Computed values

[Ti(C₇H₅O₃)(OH)(H₂O)₃]²⁺(aq), distorted octahedral, singlet, ligand bound by 1 carboxyl O and 1 phenolic O, protonated at carboxyl O; ligand, in any protonation state: salicylate by ωB97M-V/SMD//B3LYP-D4 with no outer waters => IAO charge on Ti 1.53 e, intrinsic atomic orbital charge on the salicylate ligand -0.08 e, q_IAO(OH ligand) -0.19 e, average IAO charge per water ligand 0.25 e, max q_IAO(H) 0.457 e